First-principles data

| Crystal | Space group | System | Functional | Remark | Result | experimental value |
|---|---|---|---|---|---|---|
| niobium disulphide (NbS2) | - | Bi substitutional on Nb in a sheet, 1-in-12 replacement | DFT (LDA) | - | density of states within about 0.4 eV of the Fermi energy 0.399 states/eV per atom | - |
| BiSeI | P21/m | sheet, 3 layers | TASK | - | VBM depth below vacuum 6.36 eV | BiSeI (Pnma): ionisation energy 6.3 eV (approximate; BiOI contamination observed on sample surface) |
| AuRu3Ir4Ca4 | P2/m, no. 10 | - | PET-OMat-S (machine-learned potential) | - | ΔEf -0.26 eV atom⁻¹ | - |
| neptunium(III) iodide (NpI3) | P63/m, no. 176 | (0001)-oriented surface, slab thickness = 6.8 Å | PBEsol+SOC | not the ground state; doubtful | vacuum work function 4.67 eV | - |